DFT results

[PBEsol on HSE06 geometries] wurtzite GaN (space group P63mc), Mn on Ga's site next to a vacancy of Ga, charge +1, spin 2, about C1 symmetry, nucleus: Ga with 4 N at 1.93 to 1.95 Å, 5.17 Å from the atom with the most spin (remark: a state with opposed spins is lower; the ground state is unsure): CQ(⁶⁹Ga) = 8.77 MHz, net unpaired spin inside the atomic Voronoi polyhedron = 0.000 electrons
[r²SCAN on HSE06 geometries] beta-Ga₂O₃, defect pair of N replacing O and Ge replacing Ga, charge +1, spin 1/2, on the Ga site with 4 O at a mean 1.84 Å and the O site with 3 Ga at a mean 1.87 Å, about C1 symmetry, nucleus: Ga with 4 O at 1.83 to 1.86 Å, 3.42 Å from the atom with the most spin (remark: the sign means little, as η is near 1): CQ(⁶⁹Ga) = -16.1 MHz